At the DFT-LDA level, K₄BrClI₂ (space group Cm) (1/1 superlattice) shows a mean distance from Cl to its 6 nearest neighbours of 3.123 Å and a mean distance from Br to its 6 nearest neighbours of 3.222 Å.